Calculated properties

Task: estimate the r²SCAN result for Al2B2N3Sb (Amm2) (at 16 GPa).
Answer: computed VBM–CBM gap 0.00 eV

Q: What does rev-vdW-DF2 give for Ge2InSbTe5 (No. 160) (at the lattice parameters of Ge2BiSbTe5)?
A: The computed VBM–CBM gap is 0.00 eV.

Q: What does PBE+D3(BJ) give for V3WS4Se4 (P-6m2)?
A: The mean atomic volume is 18.1 Å3/atom.

Task: estimate the GGA-PBE result for TlAl2CAs (P4mm) (+1% biaxial strain in the (001) plane).
Answer: computed VBM–CBM gap 0.00 eV